First-principles data

Q: What does r2SCAN+rVV10 give for Cl-covered Ru(10-10) at a coverage of 2.2 Cl atoms/nm², starting from the clean surface (A = 0.92 nm² per surface cell) (remark: from a provisional projection; its electronic state is in doubt; r2SCAN+rVV10's magnetism here may be an artefact)?
A: The mean Cl-Ru ICOHP for added chlorine bonded to 2 Ru is -2.48 eV and the mean ICOBI per Cl–Ru bond, added Cl with 2 Ru neighbors is 0.37.